Calculated properties

We ran HSE06 on Ga replacing Si adjacent to C replacing O in quartz (silicon(IV) oxide) [P3221, trigonal] (remark: C_O–Ga_Si(+1) has rearranged away from the named sites; C_O–Ga_Si can rearrange into a lower defect) and found that its total magnetic moment in charge state +1 is 0 μ_B.
When Sr replacing Hf adjacent to La replacing Hf in ferroelectric orthorhombic hafnium(IV) oxide is calculated with HSE06, the total magnetic moment in charge state -1 is 0 μ_B.
We ran HSE06 on Sc replacing Si adjacent to P replacing C in 4H-carborundum [P63mc, hexagonal] and found that its total magnetic moment in charge state +1 is 1 μ_B and its total magnetic moment in charge state 0 is 0 μ_B.
When substitutional N adjacent to substitutional In in diamond cubic elemental silicon is calculated with HSE06, the total magnetic moment in charge state 0 is 0 μ_B.
When Y replacing Al in α-aluminum(III) oxide is calculated with HSE06, the total magnetic moment in charge state +1 is 1 μ_B and the total magnetic moment in charge state 0 is 0 μ_B.
When Sc on Ga's site next to interstitial Li in wurtzite GaN [P63mc] is calculated with HSE06, the total magnetic moment in charge state +1 is 0 μ_B.
When P replacing Si adjacent to P replacing Si in orthorhombic disilicon dinitride oxide (Si2N2O) [Cmc21, orthorhombic] is calculated with HSE06, the total magnetic moment in charge state +2 is 0 μ_B, the total magnetic moment in charge state 0 is 0 μ_B and the total magnetic moment in charge state -2 is 0 μ_B.
When interstitial O adjacent to S replacing O in β-gallium sesquioxide [C2/m, monoclinic] is calculated with HSE06 (remark: S_O–O_i(+2) has rearranged away from the named sites), the total magnetic moment in charge state +2 is 0 μ_B.
When a Ga vacancy adjacent to antisite Zn on the Ga sublattice in monoclinic indium gallium zinc oxide (InGaZnO4) [P2/m, monoclinic] (ordered alloy phase) is calculated with HSE06 (remark: the host may rearrange around Zn_Ga–v_Ga(+2); Zn_Ga–v_Ga(+2) has rearranged away from the named sites), the total magnetic moment in charge state +2 is 4 μ_B.
We ran HSE06 on C on N's site next to a vacancy of Al in wurtzite AlN [P63mc] (remark: C_N–v_Al(-4) may not be converged; C_N–v_Al can rearrange into a lower defect) and found that its total magnetic moment in charge state -4 is 0 μ_B.
When Nb on W's site next to a vacancy of W in 2H-WS2 [P63/mmc] is calculated with HSE06, the total magnetic moment in charge state -1 is 0 μ_B and the total magnetic moment in charge state -2 is 1 μ_B.
When Mg replacing In adjacent to Mg replacing In in bixbyite diindium trioxide [Ia-3, cubic] is calculated with HSE06 (remark: the host may rearrange around Mg_In–Mg_In(+1)), the total magnetic moment in charge state +1 is 1 μ_B.
When H at an interstitial site adjacent to a Hf vacancy in hafnon (hafnium(IV) silicate) is calculated with HSE06 (remark: v_Hf–H_i(-5) may not be converged), the total magnetic moment in charge state -5 is 0 μ_B.